[r2SCAN ΔSCF] amorphous Ga2O3, O atom (neighbours Ga at 1.83 Å (which has 4 O), Ga at 2.01 Å (5 O), Ga at 2.10 Å (5 O); 2.22 Å from the defect) at an O vacancy (charge +2; the missing O was bonded to 3 Ga; nearest metals Ga at 1.8 Å, Ga at 2.5 Å, Ga at 2.5 Å, Ga at 2.5 Å and Ga at 3.1 Å) (remark: not checked against measurements; a learned potential made the glass; includes a lasting rearrangement of the glass; without the cell's charged background, about 0.2 eV higher per unit of positive charge): core-level O 1s binding-energy shift (relative to its element's mean in the defect-free film) = 0.08 eV
[r2SCAN + one-dimensional multiphonon theory with HSE06 coupling] sinoite (N2OSi2), F on the O site (F_O), M_tot = 1 μ_B at q = 0, M_tot = 0 μ_B at q = -1, metastable state at q = 0 (remark: one charge is never the lowest (negative U); it has rearranged away from the named sites; one vibration describes it poorly; near or past the s-wave limit, so it only shows fast capture; depends on where the coupling is taken; such values missed their lab check badly, and real capture can be far faster): direct multiphonon capture cross-section at 300 K (electron capture at charge 0) = 2.1e-13 cm²
[RPBE at r2SCAN's lattice] MgO [Fm-3m], F on O's site next to interstitial H, charge 0, C3v symmetry, local vibrational mode: the highest of 2, 2-fold degenerate: harmonic wavenumber = 1654 cm-1
[DFT (r2SCAN)] amorphous In2O3, O atom (bonded to 4 In; 3.48 Å from the defect) (the lower in shift of 2 such) at an O vacancy (charge +2; the missing O was bonded to 3 In; nearest metals In at 2.2 Å, In at 2.3 Å, In at 2.4 Å, In at 3.1 Å and In at 3.2 Å) (remark: not checked against measurements; a learned potential made the glass; without the cell's charged background, about 0.2 eV higher per unit of positive charge; with the core hole its sign may differ): initial-state O 1s binding-energy shift (relative to its element's mean in the defect-free film) = 0.09 eV, initial-state O 1s binding-energy shift (relative to the same atom without the defect) = 0.33 eV
[PBEsol on HSE06 geometries] baddeleyite (O2Zr), S on the O site (S_O), charge -1, spin 1/2, on the O site with 3 Zr at a mean 2.09 Å, about C1 symmetry, nucleus: Zr with 7 O at 2.03 to 2.32 Å, 4.0 Å from the atom with the most spin (remark: not checked against measurements; the sign means little, as η is near 1): quadrupole coupling eQVzz/h of ⁹¹Zr = -27.5 MHz
[PBE0-D3(BJ)/SMD//B3LYP-D4] NH3-assisted hydrolysis of the Ge–Si bond in the SiGe cluster model GeH(OH)2-SiH3 in aqueous solution, extra explicit waters: 3, etchant: 1 M, mechanism: associative (remark: this method missed its lab check): Gibbs energy of the reactant complex relative to the separated reactants (25 °C) = 8.4 kJ/mol, Gibbs energy of the first intermediate relative to the separated reactants (adduct, 25 °C) = 47.8 kJ/mol, Gibbs energy of the second transition state relative to the separated reactants (Ge-Si breaks, 25 °C) = 114.0 kJ/mol, Gibbs energy of the second intermediate relative to the separated reactants (with the bond broken and a new group on the center, 25 °C) = 99.2 kJ/mol, Gibbs energy of the third transition state relative to the separated reactants (H transfer, 25 °C) = 105.6 kJ/mol, Gibbs energy of the product complex relative to the separated reactants (25 °C) = 2.7 kJ/mol
[DFT-PBEsol] Si(100)-(2×1), with one H on each dimer atom, band of the C-C stretch of CH3 bonded to C (mixed with the N-C stretch of CH2 bonded to C and N; the 3rd highest in wavenumber of 3 such; 2 modes per cell) at the reacting site after the step Si-H* + Hf(NEtMe)4 → Si-Hf(NEtMe)3* + HNEtMe, 1.2 nm² cell (remark: the product may have lower forms): mean length of the stretching bonds = 1.524 Å
[DFT (r2SCAN)] amorphous InZnO_x (In/Zn = 2/1), In atom (with a share of the trapped electrons; neighbours O at 2.17, 2.22, 2.22, 2.25 and 2.64 Å; nearest metal In at 2.83 Å; 5.46 Å from the defect) at interstitial H (charge -1; as a hydroxyl; nearest metals Zn at 2.4 Å, In at 2.6 Å, In at 2.7 Å, Zn at 2.8 Å and In at 2.9 Å) (remark: a learned potential made the glass; it may ionize in a larger cell; metals trap two of the electrons, and in HSE06 such forms are almost never as stable as charge +1; includes a lasting rearrangement of the glass): gain of s electrons in the atom's sphere (relative to the same atom without the defect) = 0.09
[HSE06 on r2SCAN geometries] amorphous GaZnO_x (Ga/Zn = 2/1), Ga atom (bonded to 4 O; 3.18 Å from the defect) at an O vacancy holding two H (charge +2; as one H on metal and a hydroxyl; the missing O was bonded to 2 Ga and 1 Zn; nearest metals Ga at 1.8 Å, Ga at 1.9 Å, Zn at 3.2 Å, Ga at 3.4 Å and Ga at 3.5 Å) (remark: such values missed their lab check; a learned potential made the glass): quadrupole coupling C_Q of ⁷¹Ga = 24.1 MHz
[harmonic transition-state theory on optB88-vdW//rev-vdW-DF2] elementary step Mo(CH2CHCH2)4* → Mo(CH2CHCH2)3(CH2CHCH)* + H* on O-covered Mo(110) with 11.4 preadsorbed O atoms per nm², surface cell area 1.75 nm² (remark: the same calculation in rev-vdW-DF2 missed its lab check on clean surfaces' barriers; the layer has a lower arrangement that the search missed; the layer rearranges into a higher form than its reference, and a lower one may exist; a lower path may have been missed; may be too fast, as any rise to the separated fragments isn't counted): log10 of the forward rate constant in s⁻¹ (200 °C) = -1.4, log10 of the forward rate constant in s⁻¹ (300 °C) = 1.2, log10 of the forward rate constant in s⁻¹ (400 °C) = 3.0, log10 of the reaction probability per collision from the gas (300 °C, if the layer doesn't block it) = -5.7
[HSE06 (partly with r2SCAN force constants) + T-matrix and Boltzmann transport] zinc-blende Ge0.5Si0.5, Cd on the Si site (Cd_Si), ordered model, q = -2, n_def = 1×10²⁰ cm⁻³, without phonon-carrier scattering (remark: the same calculation in r2SCAN missed its lab check on dopants that give free carriers; the real, disordered material conducts heat much less well): reduction of the lattice thermal conductivity at 300 K = 68 %, added thermal resistivity at 300 K = 16 m K/kW
[r2SCAN+rVV10] a 4-atom Sb cluster on W(110), with half a layer of O in threefold hollows (2×1), lowest flat-lying form (remark: the flat form isn't level): shortest Sb-Sb distance within the cluster = 2.86 Å, shortest distance to a surface O atom = 2.08 Å, net Bader charge on the cluster = 0.33 e, net Hirshfeld spin moment on the cluster = 0.0 μB, adhesion energy against the free cluster frozen in this shape (positive if bound) = 7.05 eV
[RPBE on r2SCAN geometries] NTa [P-62m, #189], In hopping between interstitial positions (remark: not checked against measurements; may not be converged with the cell's size): solution energy at the highest saddle (against bulk In) = 14.09 eV
[rev-vdW-DF2] adsorbate layer of NO on Ni2Al3(10-11) with Al termination, surface cell area 1.21 nm² (remark: the surface itself rearranges): work function (9.9 per nm²) = 5.62 eV, mean Bader charge per adsorbate (9.9 per nm²) = -2.28 e, work function (10.8 per nm²) = 5.77 eV, mean Bader charge per adsorbate (10.8 per nm²) = -2.15 e
[DFT-PBEsol] Ta [Im-3m, #229], randomly distributed substitutional W on Ta sites, defect-to-lattice-site ratio 6.0:100: density of states at the Fermi level = 1.1 states/(eV atom)
[r2SCAN+rVV10] α-cristobalite SiO2(101) with 4.9 single silanols per nm², band of the O-H stretch of weakly hydrogen-bonded OH bonded to Si (the higher in wavenumber of 2 such; one mode per cell) at the reacting site before the step Hf-O-H* + AlMe3 → Hf-O-AlMe2* + CH4 (earlier: HfCl4 binds at O-H and loses Cl as HCl, then H2O replaces the grafted group's Cl with OH, releasing HCl (three times)), 1.6 nm² cell (remark: such values missed their lab check in r2SCAN+rVV10; rough for a hydrogen-bonded group): anharmonic wavenumber (Morse estimate) = 3586 cm-1
[DFT-PBEsol] Mo replacing Al at the coincidence interface of NiAl(110) with O-terminated α-quartz SiO2(0001), one solute per 1.74 nm² of interface, lattice-matched at 15:8 surface cells with a 30° twist, mismatch strain of 2.9% and 0.8% taken up by SiO2 (remark: the same calculation in r2SCAN missed its lab check; an idealized interface, with no sites tried inside the SiO2; the partner has distorted; the conductor would break within itself first; the fracture surfaces are metastable; the bare oxygen-rich face may have a lower form): Rice-Wang change in the work of separation per solute atom (negative if embrittling) (solute on the NiAl fracture surface) = 0.05 eV
[harmonic transition-state theory on optB88-vdW//rev-vdW-DF2] reaction Ru(C6H6)(chd)* + O* → Ru(chd)* + cyclo[CH(O)CHCHCHCHCH]* on Ru(10-11), chd: 1,3-cyclohexadiene (remark: the same calculation in rev-vdW-DF2 missed its lab check on barriers; only an estimate, as no saddle converged): log10 of the forward rate constant in s⁻¹ (200 °C, per site at unit coverages) = 2.3, log10 of the forward rate constant in s⁻¹ (300 °C, per site at unit coverages) = 4.2, log10 of the forward rate constant in s⁻¹ (400 °C, per site at unit coverages) = 5.5
[hybrid DFT (HSE06)] 2H-AlN, O–Sc complex (O_N–Sc_Al), charge 0, spin 1/2, about C1 symmetry, nucleus: Al with 3 N at 1.89 to 1.92 Å and 1 O at 1.96 Å, 2.94 Å from the atom with the most spin: quadrupole coupling eQVzz/h of ²⁷Al = 9.25 MHz, field-gradient asymmetry η = 0.21, net spin on the atom (in its Voronoi cell) = 0.190 electrons, net s spin on the atom (in its PAW sphere) = 0.012 electrons, net p spin on the atom (in its PAW sphere) = 0.030 electrons, net d spin on the atom (in its PAW sphere) = 0.016 electrons
[r2SCAN on HSE06 geometries] HfO2 [Pca21, #29], Mg–Ta complex (Mg_Hf–Ta_Hf), charge -2, spin 1/2, about C1 symmetry, nucleus: Hf with 7 O at 1.98 to 2.27 Å, 3.88 Å from the atom with the most spin (remark: the electron may be partly the host's own): net spin on the atom (in its Voronoi cell) = 0.006 electrons
[r2SCAN+rVV10] β-Si3N4(0001) with 6.0 NH2 and 6.0 NH per nm², reaction Ga-N-H* + AlCl3 → Ga-N-AlCl2* + HCl (next cycle's ligand exchange; following N-H* + GaMe3 → N-GaMe2* + CH4 and then N-GaMe2* + NH3 → N-GaMe(NH2)* + CH4 and then N-GaMe(NH2)* + NH3 → N-Ga(NH2)2* + CH4; the grafted Ga is bonded to one N and one NH2 of the surface), 1.50 nm² cell (remark: other bonds change too): highest occupied level of the slab (after the step, with any gaseous product gone, relative to vacuum) = -4.87 eV, lowest unoccupied level of the slab (after the step, with any gaseous product gone, relative to vacuum) = -1.39 eV, change in the cell's outward dipole (after the step, with any gaseous product gone, from the surface before the step) = -0.42 e Å
[harmonic transition-state theory on rev-vdW-DF2] hfac (hexafluoroacetylacetonate) H-loss step Ir(hfac)(CO)2* → Ir(CF3C(O)CC(CF3)O)(CO)2* + H* on Ir(111) precovered with 23.0 B per nm², 1.61 nm² cell, hfac: hexafluoroacetylacetonate (remark: this method missed its lab check on clean surfaces' barriers; the surface itself rearranges; the layer rearranges into a higher form than its reference, and a lower one may exist; the layer has a lower arrangement that the search missed; the search may have missed a lower arrangement of the layer; may be too fast, as any rise to the separated fragments isn't counted): log10 of the forward rate constant in s⁻¹ (200 °C) = -6.2, log10 of the forward rate constant in s⁻¹ (300 °C) = -2.7, log10 of the forward rate constant in s⁻¹ (400 °C) = -0.2
[r2SCAN+rVV10] Cu(111) (clean surface), surface Cu atom (bonded to 9 Cu, and to O of the adsorbate; 0.1 Å above the adsorbate-free surface's top heavy atom) beside intact adsorbed PO(OMe)3, adsorption density 1.14 nm⁻²: shortest bond length Cu-Cu = 2.53 Å, longest bond length Cu-Cu = 2.56 Å, bond length Cu-O (to the adsorbate) = 2.08 Å
[ωB97X-D3(BJ)] gas-phase ligand-exchange reaction SiH3OCH3 + BH3 → SiH4 + BH2OCH3: reaction entropy at 298 K and 1 bar = -11.7 J/(mol K), zero-point contribution to the reaction enthalpy = 4.2 kJ/mol
[rev-vdW-DF2] SiH3 adsorbate on RuSi(110) in the CsCl structure, terminated by both Ru and Si, carrying 12.3 preadsorbed O per nm², surface cell area 0.97 nm² (remark: the surface itself rearranges; the layer rearranges into a lower form than its reference; the search may have missed a lower arrangement of the layer; may include a further rebuilding of the surface): net Bader charge on the adsorbate = 0.16 e, work function change on adsorption = -0.11 eV, highest harmonic wavenumber of the adsorbate = 2138 cm-1
[DFT (r2SCAN)] Ge segregated at the Σ9 (221)[1-10] symmetric tilt grain boundary in fcc Rh, Rh substitutional site, 0.6 Å off the boundary plane, 1 solute/0.87 nm² (remark: this method missed its lab check): segregation energy from a substitutional site in bulk Rh (negative if bound) = -0.43 eV
[r2SCAN+rVV10] 4H-SiC(0001), with one OH on each top Si atom, gain peak (mostly the antisymmetric C-H stretch of CH3 bonded to N; the 3rd highest in wavenumber of 3 such) in the infrared difference spectrum (after less before, reacting groups only, field normal to the surface, 20 cm-1 line width) of the step O-H* + Hf(NMe2)4 → O-Hf(NMe2)3* + HNMe2, 1.0 nm² cell (remark: not checked against measurements; an idealized termination; the product may have lower forms): infrared intensity gained (per cell, as that of one line of the same height) = 74 km/mol
[DFT (r2SCAN)] amorphous In-Ga oxide (In:Ga = 3:1), In atom (bonded to 6 O; 3.95 Å from the defect) at an O vacancy (charge +2; the missing O was bonded to 2 In and 2 Ga; nearest metals Ga at 2.0 Å, Ga at 2.1 Å, In at 2.6 Å, In at 2.7 Å and In at 3.6 Å) (remark: such values missed their lab check, which had only other elements; a learned potential made the glass): quadrupole coupling C_Q of ¹¹⁵In = 213 MHz, field-gradient asymmetry η = 0.79
[one-shot HSE06 on r2SCAN+rVV10 orbitals and geometries] vacuum-separated Hf0.5Zr0.5O2 (101) slab containing 6 cation planes and constructed from the tetragonal structure (space group P42/nmc), indexed on a 3.6 × 3.6 × 5.2 Å cell, Hf and Zr in alternate planes, with 2 H2O taken up on each face, doped with 2 La for Hf and 1 O vacancy per 45 Å² cell, dopants in the outermost cation layer at the face with the higher vacuum level before doping (remark: not checked against measurements; includes a lasting rearrangement of the host; sensitive to the arrangement of H; the k-mesh can miss a band edge): ionisation energy (face with the higher vacuum level before doping) = 6.70 eV, ionisation energy (face with the lower vacuum level before doping) = 7.33 eV, electron affinity (face with the higher vacuum level before doping) = 0.93 eV, electron affinity (face with the lower vacuum level before doping) = 1.55 eV, calculated band gap (counting any surface states) = 5.77 eV
[hybrid DFT (HSE06)] wurtzite GaN [P63mc], Fe on Ga's site next to S on N's site, charge 0, spin 2, about Cs symmetry, nucleus: Ga with 4 N at 1.95 to 1.96 Å, 4.76 Å from the atom with the most spin: quadrupole coupling eQVzz/h of ⁶⁹Ga = 2.28 MHz, field-gradient asymmetry η = 0.11, net spin on the atom (in its Voronoi cell) = 0.006 electrons, net s spin on the atom (in its PAW sphere) = 0.002 electrons, net p spin on the atom (in its PAW sphere) = 0.004 electrons
[HISS] Si_Hf defect near the interface between amorphous HfO2 and the amorphous In3GaZn2O8 beneath it, 0.2 Å into the amorphous In3GaZn2O8 from interface 1, at a site bonded to 6 O, Fermi level at the VBM of amorphous In3GaZn2O8, against Si and hcp Hf (remark: one site in one model; includes a wider rearrangement of the stack; a hybrid's energy for a metal is a doubtful reference; not checked against measurements): formation energy (charge 0) = 2.88 eV
[r2SCAN + a Boltzmann size-effect model] B4Co2Mo [Immm, #71], (110)-oriented single crystal, current in the (110) plane at 90° to [1-10], completely diffuse boundary scattering at the surfaces (remark: not checked against measurements; its bulk resistivity comes from a calculation that missed its lab check): thin-film resistivity at 295 K (5 nm thick) = 39.5 μΩ cm, thin-film resistivity at 295 K (10 nm thick) = 28.0 μΩ cm, thin-film resistivity at 295 K (20 nm thick) = 21.6 μΩ cm